We ran transition-state theory on r2SCAN+rVV10 (no better than guessing on published processes) on the initial uptake of bis(tert-butylimido)bis(dimethylamido)molybdenum after the inhibitor ethanol (100 Pa; a layer with a one-molecule gap in each cell wherever it stays) on bare TiN(100) versus amorphous SiO2 with 4.1 OH per nm² (precursor at 10 Pa) (remark: this method missed its lab check on sticking probabilities; first steps on ideal surfaces, not a film's selectivity; one patch of a glass that a learned potential made; the limits are for a further step that takes 1 s or no time; the slab has a lower form; this approach missed its lab check on selectivity; uptake on SiO2 may be too high; uptake on TiN(100) may be too low) and found that its lower limit of lg(r_TiN(100)/r_SiO2) at 150 °C is -27.6, its lower limit of lg(r_TiN(100)/r_SiO2) at 250 °C is -26.7, its lower limit of lg(r_TiN(100)/r_SiO2) at 350 °C is -26.1, its log10 of the TiN(100)/SiO2 uptake rate ratio, upper limit, at 150 °C is -24.8, its log10 of the TiN(100)/SiO2 uptake rate ratio, upper limit, at 250 °C is -22.2 and its log10 of the TiN(100)/SiO2 uptake rate ratio, upper limit, at 350 °C is -20.4.